Simulation summary

- trigonal ZrTi4Se10 [P-3m1]: r²SCAN+D3(BJ) density of electronic states g(E) within roughly 0.4 eV on either side of the Fermi level 0.288 states/eV per atom
- tetragonal WMnFeGa [P4222], at 5 GPa: LDA density of electronic states g(E) within roughly 0.4 eV on either side of the Fermi level 0.627 states/eV per atom
- Ru3Pd3Al5Sn [Cmm2], +1% biaxial strain in the (001) plane, other dimensions held: TASK density of electronic states g(E) within roughly 0.4 eV on either side of the Fermi level 0.209 states/eV per atom
- monoclinic Ca2Y3TiO8 [Cm]: r²SCAN density of electronic states g(E) within roughly 0.4 eV on either side of the Fermi level 0.124 states/eV per atom
- Ti6Mn5Al [Immm]: r²SCAN density of electronic states g(E) within roughly 0.4 eV on either side of the Fermi level 0.979 states/eV per atom
- trigonal Li14MnCuO9 [P3]: PBEsol density of electronic states g(E) within roughly 0.4 eV on either side of the Fermi level 0.398 states/eV per atom, spin polarisation near the Fermi level 54.66 %, maximum spin magnetic moment on a single atom 3.262 μB
- SnPbSi4CGe5 [R3], +2.4% biaxial strain in the (0001) plane, other dimensions held: PBEsol density of electronic states g(E) within roughly 0.4 eV on either side of the Fermi level 0.211 states/eV per atom, strain energy Es 11.60 meV/atom, average in-plane stress (tensile positive) 3.599 GPa
- tetragonal V2MnPd9 [P4/mmm], on the lattice of Nb2MnPd9: r²SCAN density of electronic states g(E) within roughly 0.4 eV on either side of the Fermi level 0.927 states/eV per atom, spin polarisation near the Fermi level 35.41 %, Hill shear modulus 63.00 GPa, Hill Young's modulus EH 164.3 GPa, elastic stiffness c11 190.3 GPa, elastic stiffness c12 115.0 GPa